Calculated properties

compound; case; functional; remark; result
amorphous In-Ga-Zn-O (In:Ga:Zn = 1:2:1); "Ga atom (bonded to 4 O; 3.48 Å from the defect) at an O vacancy holding two H (charge 0; as two H on metals; the missing O was bonded to 1 In, 2 Ga and 1 Zn; nearest metals Zn at 1.9 Å, Ga at 2.0 Å, In at 2.2 Å, Ga at 3.0 Å and Ga at 3.2 Å)"; LAK on r2SCAN geometries; "such values missed their lab check; a learned potential made the glass; includes a lasting rearrangement of the glass"; nuclear quadrupole coupling constant C_Q of ⁷¹Ga 22.4 MHz
amorphous form of InGaZnO₄; "Ga atom (bonded to 4 O; 3.08 Å from the defect) at an O vacancy holding one H (charge -1; as H on metal; the missing O was bonded to 2 Ga and 1 Zn; nearest metals Ga at 1.9 Å, Zn at 2.1 Å, Ga at 2.7 Å, Ga at 3.1 Å and Zn at 3.4 Å)"; r²SCAN; "such values missed their lab check; a learned potential made the glass; it may ionize in a larger cell; metals trap two of the electrons, and in HSE06 such forms are almost never as stable as charge +1"; "nuclear quadrupole coupling constant C_Q of ⁷¹Ga -13.9 MHz; electric-field-gradient (EFG) asymmetry η 0.63"
amorphous In-Ga-Zn-O (In:Ga:Zn = 1:3:2); "Ga atom (bonded to 4 O; 2.80 Å from the defect) at interstitial H (charge -1; as a hydroxyl; nearest metals Ga at 2.3 Å, Zn at 2.5 Å, Ga at 2.8 Å, Zn at 2.8 Å and Ga at 2.9 Å)"; r²SCAN; "such values missed their lab check; a learned potential made the glass; metals trap two of the electrons, and in HSE06 such forms are almost never as stable as charge +1; the sign means little, as η is near 1"; "nuclear quadrupole coupling constant C_Q of ⁷¹Ga 22.3 MHz; electric-field-gradient (EFG) asymmetry η 0.90"
amorphous In-Ga-Zn oxide (In:Ga:Zn = 1:4:1); "Ga atom (bonded to 4 O; 3.35 Å from the defect) at an O vacancy (charge +2; the missing O was bonded to 1 In and 2 Ga; nearest metals Ga at 2.6 Å, In at 2.7 Å, Ga at 3.1 Å, Ga at 3.3 Å and Zn at 3.4 Å)"; r²SCAN; "such values missed their lab check; a learned potential made the glass; includes a lasting rearrangement of the glass"; "nuclear quadrupole coupling constant C_Q of ⁷¹Ga -10.3 MHz; electric-field-gradient (EFG) asymmetry η 0.40"
amorphous Ga2O3; "Ga atom (bonded to 4 O; 3.18 Å from the defect) at interstitial H (charge -1; as H on metal; nearest metals Ga at 1.6 Å, Ga at 2.2 Å, Ga at 2.5 Å, Ga at 2.6 Å and Ga at 3.2 Å)"; r²SCAN; "such values missed their lab check; a learned potential made the glass; usually not the lowest form at this charge; includes a lasting rearrangement of the glass; the sign means little, as η is near 1"; "nuclear quadrupole coupling constant C_Q of ⁷¹Ga -30.3 MHz; electric-field-gradient (EFG) asymmetry η 0.96"
amorphous In-Ga oxide (In:Ga = 3:1); "Ga atom (bonded to 5 O; 2.57 Å from the defect) at interstitial H (charge +1; as a hydroxyl; nearest metals In at 2.4 Å, Ga at 2.6 Å, In at 2.7 Å, In at 2.9 Å and Ga at 3.2 Å)"; LAK on r2SCAN geometries; "such values missed their lab check; a learned potential made the glass"; nuclear quadrupole coupling constant C_Q of ⁷¹Ga -16.8 MHz
amorphous In-Ga-Zn-O (In:Ga:Zn = 1:1:4); "Ga atom (bonded to 4 O; 3.88 Å from the defect) at an O vacancy holding two H (charge +2; as one H on metal and a hydroxyl; the missing O was bonded to 4 Zn; nearest metals Zn at 2.0 Å, Zn at 2.3 Å, Zn at 2.3 Å, Zn at 2.3 Å and Zn at 3.5 Å)"; r²SCAN; "such values missed their lab check; a learned potential made the glass"; "nuclear quadrupole coupling constant C_Q of ⁷¹Ga -20.4 MHz; electric-field-gradient (EFG) asymmetry η 0.84"
amorphous In-Ga oxide (In:Ga = 1:2); Ga atom (bonded to 4 O at 1.84 to 1.89 Å), defect-free, quenched sample 1; r²SCAN; "such values missed their lab check; a learned potential made the glass"; "nuclear quadrupole coupling constant C_Q of ⁷¹Ga -18.9 MHz; electric-field-gradient (EFG) asymmetry η 0.76"
amorphous In-Ga-Zn-O (In:Ga:Zn = 1:3:6); "Ga atom (bonded to 4 O; 3.08 Å from the defect) at an O vacancy (charge +2; the missing O was bonded to 1 Ga and 3 Zn; nearest metals Zn at 2.0 Å, Zn at 2.5 Å, Zn at 2.7 Å, Ga at 2.8 Å and Ga at 3.1 Å)"; HSE06 on r2SCAN geometries; "such values missed their lab check; a learned potential made the glass; includes a lasting rearrangement of the glass"; nuclear quadrupole coupling constant C_Q of ⁷¹Ga 26.3 MHz
amorphous In-Ga-Zn-O (In:Ga:Zn = 1:1:2); "Ga atom (bonded to 4 O; 2.63 Å from the defect) at an O vacancy (charge +2; the missing O was bonded to 1 In, 1 Ga and 2 Zn; nearest metals Zn at 2.4 Å, Zn at 2.4 Å, Ga at 2.6 Å, Zn at 3.3 Å and Ga at 3.4 Å)"; HSE06 on r2SCAN geometries; "such values missed their lab check; a learned potential made the glass; includes a lasting rearrangement of the glass"; nuclear quadrupole coupling constant C_Q of ⁷¹Ga 28.6 MHz
amorphous In-Ga-Zn oxide (In:Ga:Zn = 2:1:2); "Ga atom (bonded to 4 O; 2.33 Å from the defect) at interstitial H (charge +1; as a hydroxyl; nearest metals Ga at 2.3 Å, Ga at 2.3 Å, Zn at 2.7 Å, In at 2.8 Å and Zn at 3.0 Å)"; LAK on r2SCAN geometries; "such values missed their lab check; a learned potential made the glass"; nuclear quadrupole coupling constant C_Q of ⁷¹Ga -13.0 MHz
amorphous In-Ga oxide (In:Ga = 1:5); Ga atom (bonded to 5 O at 1.91 to 2.02 Å), defect-free, quenched sample 2; HSE06 on r2SCAN geometries; "such values missed their lab check; a learned potential made the glass"; nuclear quadrupole coupling constant C_Q of ⁷¹Ga 15.4 MHz
amorphous Ga-Zn oxide (Ga:Zn = 1:2); "Ga atom (bonded to 4 O; 3.84 Å from the defect) at interstitial H (charge +1; as a hydroxyl; nearest metals Ga at 2.4 Å, Zn at 2.5 Å, Zn at 2.5 Å, Zn at 2.6 Å and Zn at 2.8 Å)"; HSE06 on r2SCAN geometries; "such values missed their lab check; a learned potential made the glass; includes a lasting rearrangement of the glass"; nuclear quadrupole coupling constant C_Q of ⁷¹Ga 8.9 MHz
amorphous In-Ga-Zn-O (In:Ga:Zn = 4:2:3); Ga atom (bonded to 4 O at 1.84 to 1.90 Å), defect-free, quenched sample 3; r²SCAN; "such values missed their lab check; a learned potential made the glass"; "nuclear quadrupole coupling constant C_Q of ⁷¹Ga -21.2 MHz; electric-field-gradient (EFG) asymmetry η 0.14"
amorphous In-Ga-Zn-O (In:Ga:Zn = 2:1:1); "Ga atom (bonded to 4 O; 2.62 Å from the defect) at interstitial H (charge -1; as a hydroxyl; nearest metals Ga at 2.5 Å, Ga at 2.6 Å, In at 2.7 Å, In at 2.7 Å and In at 2.8 Å)"; LAK on r2SCAN geometries; "such values missed their lab check; a learned potential made the glass; metals trap two of the electrons, and in HSE06 such forms are almost never as stable as charge +1; includes a lasting rearrangement of the glass"; nuclear quadrupole coupling constant C_Q of ⁷¹Ga 11.5 MHz
amorphous In-Ga-Zn oxide (In:Ga:Zn = 2:3:1); "Ga atom (bonded to 4 O; 3.76 Å from the defect) at interstitial H (charge -1; as a hydroxyl; nearest metals Ga at 2.5 Å, In at 2.5 Å, Ga at 2.6 Å, Ga at 3.0 Å and Ga at 3.0 Å)"; LAK on r2SCAN geometries; "such values missed their lab check; a learned potential made the glass; it may ionize in a larger cell; metals trap two of the electrons, and in HSE06 such forms are almost never as stable as charge +1"; nuclear quadrupole coupling constant C_Q of ⁷¹Ga 11.2 MHz